First-principles data

## MgGe2O5 [C2/c]
HSE06 results
average distance d_avg from Mg to the 5 nearest atoms: 2.042 Å

## Ca3MgC6 [Pm]
HSE06 results
average distance d_avg from Mg to the 5 nearest atoms: 2.418 Å
average distance d_avg from Ca to the 5 nearest atoms: 2.551 Å